Within HSEsol, the strontium ruthenium silicide SrRuSi₃ (space group I4mm, no. 107) is found to have a calculated E_gap of 0.00 eV.

Within HISS, an AlB₅N₆(100) slab (space group C2, no. 5) (t_film = 7.9 Å) is found to have a calculated minimum direct band gap of 4.292 eV.

Experimentally, undoped FeSi2 (β, Cmce) has a band gap of 0.86 eV (77 K, indirect, optical measurements). Within hybrid DFT (HSE06), hafnium at the iron position (HfFe) (site 2 of 2) in orthorhombic iron disilicide (1 out of 16) is found to have a calculated largest energy gap near the Fermi level of 0.974 eV and a calculated E_LUMO − E_HOMO of 0.974 eV.

The (001) surface plane of scandium indium oxide Sc₄In₂O (space group I4/mmm, no. 139) (t_film = 22.6 Å) was studied in DFT (r2SCAN), where its surface energy equals 0.78 J/m².

Within hybrid DFT (HSE06), In3AlP2Sb2 (space group Amm2) is found to have an a of 4.337 Å, a b-axis length of 8.608 Å and a unit-cell parameter c of 12.27 Å.

Within r2SCAN+SOC, YGa5Al (space group P4/mmm) (remark: doubtful: it includes the strain energy of another functional's geometry) is found to have an E_form of -0.25 eV atom⁻¹.

Within hybrid DFT (HSE06), a neutral nickel-on-silver antisite defect (NiAg) in Co-Ni-Ag-Al compound CoNi₂AgAl₄ (space group P4/mmm, no. 123) (vs. pure elements, 32 atoms/cell) (remark: doubtful: it includes the strain energy of another functional's geometry) is found to have an E_form of -1.54 eV.

The (100) surface plane of hafnium titanium germanide HfTi₂Ge₂ (space group P4/mbm, no. 127) (t_film = 10.4 Å) was studied in DFT (PBEsol), where its surface energy equals 2.36 J/m².